Calculated properties

| Compound | Symmetry | System | Theory | Remark | Result |
|---|---|---|---|---|---|
| the gas-phase dissociative ionization e⁻ + PHMe → PH⁺ + CH3 + 2 e⁻ | - | - | ωB97M-V//ωB97X-D3(BJ) | not checked against measurements | minimum energy thermochemically required for the reaction at 0 K 12.88 eV |
| 5-layer stack of WS2 in AbA CaC AbA BcB CbC stacking | - | sites lettered from the bottom, anions in capitals | HSE06 on r²SCAN+rVV10 geometries | not checked against measurements | vacuum-aligned VBM at Γ (upper-side vacuum) -5.564 eV; layer-projected weight of the valence band maximum (VBM) on layer 1 from the bottom 3 %; layer-projected weight of the valence band maximum (VBM) on layer 2 from the bottom 16 %; layer-projected weight of the valence band maximum (VBM) on layer 3 from the bottom 36 %; layer-projected weight of the valence band maximum (VBM) on layer 4 from the bottom 36 %; layer-projected weight of the valence band maximum (VBM) on layer 5 from the bottom 10 % |
| IrAl | Pm-3m | freestanding 1.06 nm thick membrane with (110) surface orientation, made, 5 atomic layers, with 7.9 F atoms/nm² adsorbed in an ordered layer on the top face, 300 K, current along [1-10] | PBEsol on rescaled r²SCAN geometries | not checked against measurements | ballistic Landauer conductance per width 5.00 G₀/nm; ballistic conductance per unit cross-sectional area 0.367 ×10¹⁵ S/m²; ballistic conductance per area normalized to the bulk value 1.14; conductivity ratio σ/σ_bulk assuming equal, constant relaxation times 0.800; ballistic conductance normalised by that of the bare film for the same transport direction 0.670 |
| dissociative electron capture by TeF yielding Te⁻ + F in the gas phase | - | - | PBE0-D3(BJ)//ωB97X-D3(BJ) | not checked against measurements | minimum energy thermochemically required for the reaction at 0 K 1.52 eV |
| copper | Fm-3m | substitutional-interstitial Al-B pair (Al on the Cu site), 108-site supercell | PBEsol on rescaled r²SCAN geometries | not checked against measurements; the lone B has another site of nearly the same energy; may not be converged with the k-mesh | binding energy of the lowest-energy configuration found (positive = attractive) 0.002 eV |
| indium monoarsenide | F-43m | 1/6[11-2](111) slip, in the glide set, under 2% tensile biaxial strain in the plane | r2SCAN | not checked against measurements | γ_us (normal relaxation only) 965 mJ/m²; fractional slip displacement at the energy maximum, relaxed only along the plane normal 0.5; ideal shear strength (atoms relaxed only normal to the slip plane) 12.22 GPa; generalised stacking fault energy at complete slip, with relaxation restricted to the normal direction 40.0 mJ/m² |
| dissociative ionization of gaseous W(OH)4 to W(OH)3⁺ + OH + 2e⁻ by electron impact | - | - | r²SCAN-D4//ωB97X-D3(BJ) | not checked against measurements | minimum energy thermochemically required for the reaction at 0 K 10.82 eV |
| a-InZnO (In:Zn = 1:1) | - | O atom (bonded to 3 In and 1 Zn; 3.50 Å from the defect) at interstitial H (charge -1; as a hydroxyl; nearest metals Zn at 2.5 Å, In at 2.6 Å, In at 2.7 Å, Zn at 2.8 Å and In at 2.8 Å) | LAK on r²SCAN geometries | such values missed their lab check; a learned potential made the glass; it may ionize in a larger cell; metals trap two of the electrons, and in HSE06 such forms are almost never as stable as charge +1; includes a lasting rearrangement of the glass | ¹⁷O NMR quadrupolar coupling parameter C_Q -3.01 MHz |